Simulation summary

r2SCAN+rVV10 run on H2 adsorbed on hydroxylated wurtzite ZnO(0001), with 5.6 bridging OH per nm², coverage 0.92 per nm², intact (remark: the slab has an unscreened polarization field) finished: sum of the net atomic Bader charges over the adsorbate = -0.01 e, vacuum level shift upon adsorption = 0.00 eV
RPBE//rev-vdW-DF2 run on BHI(ads) → BH(ads) + I(ads) on the Mo(110) surface (remark: no saddle, as the path falls straight to the products) finished: peak energy of the proposed reaction pathway with respect to the adsorbed reactant = 0.02 eV
ωB97M-V//ωB97X-D3(BJ) run on gas-phase dissociation GaMe2F⁺ → GaMeF⁺ + CH3 (remark: not checked against measurements) finished: fragmentation energy at 0 K = 0.89 eV
DD-r2SCAN run on beta-Si3N4 in P63/m, Ti on Si's site, net spin 0 μB at charge 0 and 1 μB at charge -1 (remark: such barriers missed their lab check, and real ones can be far lower) finished: electron capture barrier Eb (classical, CCD, initial charge state q = 0) = 1.64 eV, Marcus barrier for electron capture in charge state 0 = 1.40 eV